Simulation summary

With PET-OMAD-S (machine-learned potential), we obtain for the (010) surface of RbVO3 (space group Pbcm) (17.0 Å film) a surface energy per unit area of 0.21 J/m². With PBEsol, we obtain for cubic KNa₂P (space group Fm3̄m, cubic) (remark: without LO-TO splitting) a highest-frequency Γ mode without LO–TO splitting of 169 cm-1.